DFT results

Within HSE, a Si substitutional on N in wurtzite gallium nitride (net magnetization 1 μB (q = +4), 0 μB (q = +3), metastable geometry for q = +4) (remark: it has rearranged away from the named sites; one charge is never the lowest (negative U); the same atoms are lower as another defect; an unsure charge correction; such values missed their lab check) is found to have a 0 K emission peak width (FWHM) for capture of a CBM electron by the +4 charge state of 0.38 eV. One triplet O2 molecule in compacted SiO2 glass (at the critical doorway of a single cell, a ring made of 8 Si and 8 O, centred 1.65 Å from the nearest atom in the unperturbed glass structure, O–O closest approach of 2.43 Å) was studied in r2SCAN+rVV10 (remark: the glass is a bond-switching model; the search can miss sites where the gas takes an electron or reacts), where its distance covered in the barrier-crossing hop equals 8.7 Å, its maximum displacement of any glass atom between the initial and final states of the hop equals 0.3 Å, its single-hop migration barrier from the shallower site (coarser settings) equals 1.16 eV and its energy barrier for that single jump from its lower-energy side at coarser settings equals 1.51 eV. Within GGA-PBEsol, the band of the O-H stretch of OH bonded to two Zr (one mode per cell) at the reacting site before the step O-H* + SiMe3(NMe2) → O-SiMe3* + HNMe2 on hydroxylated (-111) surface of monoclinic ZrO2 with 4.5 bridging OH groups per nm² (1.3 nm² surface cell) (remark: not checked against measurements) is found to have an infrared intensity I⊥ (per cell, field perpendicular to the surface plane) of 6.7 km/mol. H atom transfer from adsorbed CH3CH2CH to the Si-terminated Mo3Si(110) surface, leaving CH3CH2C* was studied in rev-vdW-DF2, where its stretched C-H bond length in the TS geometry (bond breaking) equals 1.76 Å, its magnitude of the imaginary frequency at the transition state in the rigid-slab approximation equals 559 cm^-1, its q_Bader(ads) at the TS equals -1.20 e and its ZPVE correction to the forward barrier height equals -0.13 eV. the coincidence interface of Si-terminated CoSi2(111) with Ta-terminated WC-type TaN(0001) (domain-matched at 7:12 surface unit cells, 10.9° twist, TaN carrying strains of -2.2% and -2.2%) was studied in GGA-PBEsol (remark: not checked against measurements; an idealized interface), where its Wcl inside CoSi2 (interfacial CoSi2 layer stays attached) equals 3.07 J m⁻². A Cl substitutional on O complexed with a N substitutional on O in monoclinic gallium oxide (ground-state configuration in each charge state) was studied in r²SCAN (remark: the supercell may bias an open shell's anisotropy; not checked against measurements), where its lowest eigenvalue of the elastic dipole tensor in charge state +1, with the Fermi level at the VBM (positive for lattice expansion) equals 11.3 eV, its elastic dipole P_mid (intermediate eigenvalue, positive for outward expansion of the crystal), charge +1, EF = VBM equals 14.9 eV and its largest principal value of the elastic dipole tensor in charge state +1 with the Fermi level at the VBM (positive for lattice expansion) equals 15.1 eV. the aqueous half-reaction [RuF4(H2O)2]⁻ + e⁻ ⇌ [RuF4(H2O)2]²⁻ was studied in PBE0-D3(BJ)/SMD//B3LYP-D4 with 12 explicit outer waters (remark: the method's mean absolute error on like measurements is 0.19 V), where its standard redox potential (vs. SHE) equals -0.73 V. An O atom (bonded to 4 In at 2.08 to 2.29 Å) in a-InGaZnO (In:Ga:Zn = 10:1:1) (quenched sample no. 4, free of defects) was studied in r²SCAN (remark: such values missed their lab check; a learned potential made the glass), where its oxygen-17 quadrupolar coupling C_Q equals 2.84 MHz and its ηQ equals 0.67. Within r2SCAN+rVV10, a ferroelectric o-phase (Pca21) Hf0.5Zr0.5O2 (001) layer between two grounded Mo (110) contacts (8 cation planes thick, ordered alloy, bcc Mo strained to fit the film, abrupt single-domain model, polarization counted from cubic fluorite, with 1/2 O removed for each outermost cation at its top interface, polarized toward the top interface) (remark: not checked against measurements) is found to have a ΔΦBn (top interface, vs. stoichiometric interface) of -0.43 eV. Within a collision-limit estimate on r2SCAN-D4//PBE0-D3(BJ) with Lindemann falloff, the gas-phase reaction cyclo[CH(CH2CH3)CH2CH2CH2CH2CH2] → cyclo[CH2CH2CH2CH2CH2CH] + C2H5 (remark: not checked against measurements) is found to have an upper bound on the rate constant as log10(k/s⁻¹), 300 °C, 100 Pa N2 of -8.6. An O atom (bonded to 3 In; 2.63 Å from the defect) at an O vacancy (charge 0; the missing O was bonded to 3 In and 1 Ga; nearest metals Ga at 1.5 Å, In at 1.8 Å, In at 2.3 Å, In at 2.8 Å and In at 3.8 Å) in a-InGaZnO (In:Ga:Zn = 4:1:1) was studied in r²SCAN (remark: such values missed their lab check; a learned potential made the glass; the sign means little, as η is near 1), where its oxygen-17 quadrupolar coupling C_Q equals 5.01 MHz and its ηQ equals 0.99. the reaction Ru(acac)2(CO)* → Ru(acac)2* + CO* on Ru(0001) (acac: acetylacetonate) was studied in optB88-vdW//rev-vdW-DF2 (remark: the same calculation in rev-vdW-DF2 missed its lab check), where its barrier height from the adsorbed reactant to the transition state equals 0.37 eV. Within r2SCAN+rVV10, AlN in the flat-layer P6_3/mmc-type hexagonal structure (planarity imposed), 50% of cation sites occupied by Lu (fully relaxed Al24Lu24N48 supercell, one special quasi-random structure) is found to have a volume/cation of 25.25 Å³ and a unit-cell c/a ratio of 1.271. Al substituting for Ni at the Σ5 (210)[001] symmetric tilt grain boundary in fluorite NiSi2 (one solute atom per 1.30 nm²) was studied in GGA-PBEsol (remark: not checked against measurements), where its minimum segregation energy over all sites, relative to a substitutional site in bulk NiSi2 (negative if bound) equals -1.79 eV. Within r2SCAN ΔSCF on r2SCAN+rVV10 geometries, a C atom (bonded to 3 H and N; C-N 1.47 Å) of intact adsorbed (3-dimethylaminopropyl)dimethylindium on bare amorphous InGaZnO4 (coverage 0.86 per nm²) (remark: not checked against measurements; one small patch, and a learned potential made the glass; partly dissociated, with a bond stretched by over 18%; at best metastable, as a reacted form is lower) is found to have a core-level C 1s binding-energy shift (relative to C bonded to 3 H and N in gaseous InMe2(dmp)) of 1.21 eV, an initial-state part of the C 1s shift (relative to C bonded to 3 H and N in gaseous InMe2(dmp)) of 1.99 eV and a final-state (screening) part of the C 1s shift (relative to C bonded to 3 H and N in gaseous InMe2(dmp)) of -0.78 eV. Within rev-vdW-DF2, the reaction IrO(cod)* → IrO* + cod* on Ir(111) (cod: 1,5-cyclooctadiene) is found to have a stretched Ir-C bond length in the TS geometry (bond breaking) of 2.49 Å, a magnitude of the imaginary frequency at the transition state in the rigid-slab approximation of 122 cm^-1, a q_Bader(ads) at the TS of 0.21 e and a ZPVE correction to the forward barrier height of -0.07 eV. The band of the twist of GeH2 bonded to two Si (mixed with the wag of GeH2 bonded to two Si; one mode per cell) at the reacting site before the step H* + H* → H2(g) (with both atoms from the first of two neighbouring top atoms that aren't dimerised (SiH-H and GeH-H); each site atom also has an outer H) on H-covered Si(001)-2×1 (2.4 nm² cell) was studied in r2SCAN+rVV10 (remark: not checked against measurements; this method's intensities are noisy on Si and Ge, and weak ones by twofold or more), where its infrared intensity I⊥ (per cell, field perpendicular to the surface plane) equals 0.1 km/mol. A P substitutional on Si complexed with a P substitutional on Si in beta-silicon nitride (space group #176) (q = -1, S = 1/2, approximately C1 symmetry) was studied in r2SCAN on HSE06 geometries (remark: this charge is never the stable one), where its summed spin population Σρ(N) equals 0.32 electrons, its summed spin population Σρ(P) equals 0.57 electrons and its summed spin population Σρ(Si) equals 0.11 electrons. Within r2SCAN+rVV10, a bilayer of WSSe (Se-W-S from the bottom) on MoSSe (Se-Mo-S from the bottom) in AbA AbA stacking (sites labeled bottom to top, uppercase for anions and lowercase for cations, strained to the same lattice parameter) (remark: not checked against measurements) is found to have a relative energy with respect to AbA BcB stacking of 65.70 meV per unit cell, an interlayer spacing d (between the facing atomic planes) of 3.783 Å and a potential step (top vacuum minus bottom vacuum) of -1390.0 mV. Within r2SCAN+rVV10, an inhibitor layer of aniline (bound by aniline + OH* → C6H6N* + H2O) on amorphous WO3 with 4.1 OH per nm² (a model of tungsten's native oxide) (1.46 nm² cell, 0.7 molecules per nm²) (remark: one patch of a glass that a learned potential made; this layer may not form) is found to have an average N-W bond length to the surface of 1.95 Å, an average Bader partial charge of the largest surface-bound fragment of a molecule of -0.23 e and a difference in cell dipole moment, inhibited minus uninhibited surface (positive if its positive end points outward) of 0.37 e Å. Within a mean-field microkinetic model on optB88-vdW//rev-vdW-DF2 (worse than guessing on published processes), thermal Mo ALD on Mo(110) with Mo(PhMe)2 as the precursor and HCOOH as the co-reactant (doses: 10 Pa for 2 s then 100 Pa for 10 s, with 5 s purges) (remark: this model missed its lab check; the model has no sink for the precursor's carbon, so any that stays limits growth; saturation is unsure, as dense layers rebuild the surface; no growth of Mo, with solid MoO2 favoured; that may be false, as this functional puts deposition too far uphill) is found to have a net growth per cycle (GPC) of Mo at 100 °C of 0.00 atoms/nm² and a net growth per cycle (GPC) of Mo at 200 °C of 0.00 atoms/nm². N vacancy in the vicinity of the a-Si3N4/a-Al2O3 interface (0.2 Å from interface 2 in a-Si3N4, coordinated by 2 Al and 2 Si) was studied in HISS (remark: one site in one model; shallow levels aren't counted; the defect moves or rebonds away from this site; includes a wider rearrangement of the stack), where its stable charge state at the VBM of amorphous Si3N4 equals 3 e and its stable charge state with the Fermi level at the conduction band minimum of a-Si3N4 equals -1 e. an orthorhombic (Pca2_1) HfO2(111) ferroelectric capacitor with N-terminated WN(0001) electrodes at zero bias (single-domain film of 6 cation layers, sharp interfaces, WN (NiAs structure) strained to the film lattice, P relative to cubic fluorite) was studied in RPBE on r2SCAN+rVV10 geometries (remark: the same calculation in HSE06 missed its lab check; the electrode is strained by up to 5.0%; an electrode reconstructed), where its EC − EF at the interface that the polarisation points away from equals 1.89 eV, its Φn (P pointing toward the interface) equals 2.71 eV, its p-type Schottky barrier with polarisation pointing away from the interface equals 2.64 eV and its hole SBH at the interface on the head side of the polarization vector equals 1.83 eV. Within rev-vdW-DF2, a single Ag-for-Cu substitution in the uppermost atomic plane of Cu(111) (remark: this method missed its lab check on pure metals) is found to have an energy to replace one copper atom with silver using the elemental solids as reservoirs of -0.03 eV and a segregation energy relative to the equivalent site 4.1 Å below the surface (negative if this site is favored) of -0.47 eV.